{"formula": "IrNiCu2Ag3", "sg": "No. 8", "xc": "r²SCAN+rVV10", "remark": "doubtful: it includes the strain energy of another functional's geometry", "ΔH_mix relative to IrNiCu5 (Cm) and IrNiAg5 (Cm) [meV per atom]": 70.21}